Simulation summary

RPBE//r²SCAN+rVV10 gives the etch step (*GeH)(*Si)2SiH + H2O(g) → (*Si)2SiH(OH) + *GeH2 (H2O breaking the Si-Ge dimer bond) on hydrogen-passivated Si0.5Ge0.5(100)-2×1 surface with a single H bonded to every dimer atom (central Si, starting bonds to H/Si/Si/Ge = 1.49/2.35/2.36/2.46 Å, dissociation of the 2.46 Å bond, 1.22 nm² per cell) (remark: r2SCAN+rVV10 missed its lab check on barriers; one random arrangement of the alloy) an activation energy Ea with respect to the adsorbed reactant state of 1.20 eV, a transition-state energy minus the sum of the isolated reactant energies of 1.28 eV, an energy barrier for the reverse reaction of 1.49 eV and an overall activation energy (maximum energy increase from any state to any subsequent state) of 1.28 eV.